Calculated properties

## Au₃Ti₁₀N₉ [P-3m1, trigonal], metal: Al, role: anode
r²SCAN results
average voltage vs. Al down to 0.05 V: 0.11 V
capacity for aluminum uptake on discharge to 0.05 V: 3026 mAh/g
volume change on Al uptake down to 0.05 V: 304 %